e + BCl2(NSi2H6) → Cl + BCl(NSi2H6)+ + 2e (dissociative ionization, gas phase) | r2SCAN-D4//ωB97X-D3(BJ) (remark: not checked against measurements) | thermodynamic threshold energy at 0 K: 11.33 eV
reaction Mo(CO)2(NO)(g) + e⁻ → Mo(CO)(NO)⁺(g) + CO(g) + 2e⁻ | B2GP-PLYP-D3(BJ)//ωB97X-D3(BJ) (remark: not checked against measurements; spin-contaminated) | thermodynamic threshold energy at 0 K: 9.09 eV
dissociative electron attachment to gas-phase CF3CF=CH2 forming CF3CFCH⁻ + H, parent molecule: 2,3,3,3-tetrafluoropropene | B2GP-PLYP-D3(BJ)//ωB97X-D3(BJ) (remark: not checked against measurements) | thermodynamic threshold energy at 0 K: 2.63 eV
dissociative attachment of a free electron to ZrH2F (gas phase, products ZrHF⁻ and H) | PBE0-D3(BJ)//ωB97X-D3(BJ) (remark: not checked against measurements) | thermodynamic threshold energy at 0 K: 2.26 eV
gas-phase dissociative ionization e⁻ + HfH(vinyl)3 → Hf(vinyl)3 + H⁺ + 2 e⁻ | PBE0-D3(BJ)//ωB97X-D3(BJ) (remark: not checked against measurements) | thermodynamic threshold energy at 0 K: 16.86 eV
gas-phase ion-pair formation e⁻ + tBuBr → CH3CBrCH3⁺ + CH3⁻ + e⁻, parent molecule: tert-butyl bromide | r2SCAN-D4//ωB97X-D3(BJ) (remark: not checked against measurements) | thermodynamic threshold energy at 0 K: 10.65 eV
gas-phase dissociative ionization e⁻ + Sn(iPr)(NMe2)3 → Sn(NMe2)3⁺ + iPr + 2 e⁻ | ωB97M-V//ωB97X-D3(BJ) (remark: not checked against measurements) | thermodynamic threshold energy at 0 K: 8.68 eV
gas-phase DEA pathway of W(CO)3 with W(CO)2⁻ as the ionic fragment and CO as the neutral fragment | CCSD(T)//ωB97X-D3(BJ) (remark: not checked against measurements) | thermodynamic threshold energy at 0 K: 0.98 eV
dissociative attachment of a free electron to TiCl3Br (gas phase, products TiCl2Br⁻ and Cl) | B2GP-PLYP-D3(BJ)//ωB97X-D3(BJ) (remark: not checked against measurements) | thermodynamic threshold energy at 0 K: 1.98 eV
the gas-phase dissociative ionization e⁻ + Si(OH)2 → Si(OH)⁺ + OH + 2 e⁻ | PBE0-D3(BJ)//ωB97X-D3(BJ) (remark: not checked against measurements) | thermodynamic threshold energy at 0 K: 11.95 eV
the gas-phase dissociative electron attachment e⁻ + ClO3F → ClO2F⁻ (much stretched) + O | CCSD(T)//ωB97X-D3(BJ) (remark: not checked against measurements) | thermodynamic threshold energy at 0 K: -0.15 eV
EI fragmentation of gaseous Au(NH3) to Au⁺ (Au(NH3) + e⁻ → Au⁺ + NH3 + 2e⁻) | ωB97M-V//ωB97X-D3(BJ) (remark: not checked against measurements) | thermodynamic threshold energy at 0 K: 9.37 eV
the gas-phase dissociative electron attachment e⁻ + ZrCl2(OtBu) → ZrCl2⁻ + OtBu | PBE0-D3(BJ)//ωB97X-D3(BJ) (remark: not checked against measurements) | thermodynamic threshold energy at 0 K: 3.98 eV
e + WSF → S + WF+ + 2e (dissociative ionization, gas phase) | ωB97M-V//ωB97X-D3(BJ) (remark: not checked against measurements) | thermodynamic threshold energy at 0 K: 13.56 eV
gas-phase dissociative ionization e⁻ + c-C3F6O → C3F5O⁺ (SMILES FC(F)(F)[C]1OC1(F)F) (rearranged) + F + 2 e⁻, parent molecule: hexafluoropropylene oxide | PBE0-D3(BJ)//ωB97X-D3(BJ) | thermodynamic threshold energy at 0 K: 13.48 eV
dissociative attachment of a free electron to RuF(CO)3 (gas phase, products Ru(CO)3⁻ and F) | B2GP-PLYP-D3(BJ)//ωB97X-D3(BJ) (remark: not checked against measurements) | thermodynamic threshold energy at 0 K: 1.94 eV
gas-phase ion-pair formation e⁻ + Ti(NH2)2(NMe2) → Ti(NH2)(NMe2)⁺ + NH2⁻ + e⁻ | CCSD(T)//ωB97X-D3(BJ) (remark: not checked against measurements) | thermodynamic threshold energy at 0 K: 9.57 eV
dissociative attachment of a free electron to AsOI (gas phase, products AsI⁻ and O) | ωB97M-V//ωB97X-D3(BJ) (remark: not checked against measurements) | thermodynamic threshold energy at 0 K: 3.38 eV
the gas-phase ion-pair formation e⁻ + C2F5I → C2F5⁺ + I⁻ + e⁻, parent molecule: pentafluoroiodoethane | r2SCAN-D4//ωB97X-D3(BJ) (remark: not checked against measurements) | thermodynamic threshold energy at 0 K: 8.41 eV
dissociative attachment of a free electron to HfCl2Br2 (gas phase, products HfCl2Br⁻ and Br) | ωB97M-V//ωB97X-D3(BJ) (remark: not checked against measurements) | thermodynamic threshold energy at 0 K: 3.09 eV
dissociative electron attachment to gas-phase MoO2(OH)2 forming OH⁻ and MoO2(OH) | B2GP-PLYP-D3(BJ)//ωB97X-D3(BJ) (remark: not checked against measurements) | thermodynamic threshold energy at 0 K: 2.95 eV
the gas-phase dissociative ionization e⁻ + CoCl(CO)3 → CoCl(CO)2⁺ + CO + 2 e⁻ | ωB97M-V//ωB97X-D3(BJ) (remark: not checked against measurements; far from the other functionals; a ground state's spin is unsure) | thermodynamic threshold energy at 0 K: 9.27 eV
gas-phase dissociative electron attachment e⁻ + Ir(C5Me5)(CO)2 → Ir(C5Me5)(CO)⁻ + CO | PBE0-D3(BJ)//ωB97X-D3(BJ) (remark: not checked against measurements) | thermodynamic threshold energy at 0 K: 1.74 eV
gas-phase dissociative ionization e⁻ + ZrCl3(OMe) → ZrCl3⁺ + OCH3 + 2 e⁻ | PBE0-D3(BJ)//ωB97X-D3(BJ) (remark: not checked against measurements) | thermodynamic threshold energy at 0 K: 12.63 eV